Sr2GeO4 [Pna21], interstitial Co by r2SCAN, against HSE06's band edges → donor depth below E<sub>c</sub> 1.27 eV, acceptor level above the VBM 4.44 eV, depth of the deepest CTL from the closest band edge 2.56 eV
ordered Mg<sub>0.75</sub>Cd<sub>0.25</sub>S [P-43m, #215], Au on the Mg site by r2SCAN, against HSE06's band edges → donor depth below E<sub>c</sub> 2.98 eV, acceptor level above the VBM 1.77 eV, depth of the deepest CTL from the closest band edge 1.77 eV, defect-related photoluminescence (PL) peak energy 1.66 eV, classical capture barrier 1.98 eV
diamond-cubic Ge [Fd-3m], interstitial Mg by a hydrogen-like model (on r2SCAN's band mass) (remark: a hydrogen-like estimate) → donor depth below E<sub>c</sub> 0.01 eV, depth of the deepest CTL from the closest band edge 0.02 eV
ordered Mg<sub>0.75</sub>Hg<sub>0.25</sub>Te [P-43m, #215], interstitial Se by r2SCAN+rVV10, against HSE06's band edges → donor depth below E<sub>c</sub> 1.56 eV, depth of the deepest CTL from the closest band edge 0.43 eV
calcium metagermanate perovskite [Pnma, #62], O self-interstitial by r2SCAN, against HSE06's band edges → donor depth below E<sub>c</sub> 2.88 eV, acceptor level above the VBM 3.75 eV, depth of the deepest CTL from the closest band edge 1.00 eV
Cu<sub>2</sub>Ba<sub>2</sub>S<sub>3</sub> [C2/m, #12], interstitial Li by r2SCAN+rVV10, against HSE06's band edges → donor depth below E<sub>c</sub> 0.28 eV, acceptor level above the VBM 1.23 eV, depth of the deepest CTL from the closest band edge 0.28 eV
Lu<sub>3</sub>Ga<sub>5</sub>O<sub>12</sub> garnet, Ga self-interstitial by a hydrogen-like model (on r2SCAN's band mass) (remark: a hydrogen-like estimate) → donor depth below E<sub>c</sub> 0.03 eV
MgZnSn2As4 [I-4], interstitial Co by r2SCAN+rVV10, against HSE06's band edges → donor depth below E<sub>c</sub> 0.07 eV, depth of the deepest CTL from the closest band edge 0.11 eV
2H-zinc(II) sulfide, interstitial Ni by r2SCAN, against HSE06's band edges → donor depth below E<sub>c</sub> 1.80 eV, depth of the deepest CTL from the closest band edge 1.64 eV
GaZn<sub>2</sub>PN<sub>4</sub> [I-4, #82], Cu on the Zn site by r2SCAN, against HSE06's band edges → donor depth below E<sub>c</sub> 3.25 eV, acceptor level above the VBM 2.14 eV, depth of the deepest CTL from the closest band edge 1.74 eV, defect-related photoluminescence (PL) peak energy 1.74 eV, classical capture barrier 1.88 eV
CuGe<sub>12</sub>Si<sub>16</sub>P<sub>3</sub> [P1, #1], interstitial H by r2SCAN, against HSE06's band edges → donor depth below E<sub>c</sub> 0.27 eV, depth of the deepest CTL from the closest band edge 0.27 eV, acceptor level above the VBM 0.32 eV, E<sub>f</sub>(H_i⁺, E<sub>F</sub> = E<sub>VBM</sub>) 0.83 eV
Hf<sub>3</sub>Sc<sub>4</sub>O<sub>12</sub> [P-1, #2], Bi on the Hf site by r2SCAN, against HSE06's band edges → donor depth below E<sub>c</sub> 3.95 eV, acceptor level above the VBM 2.07 eV, depth of the deepest CTL from the closest band edge 2.07 eV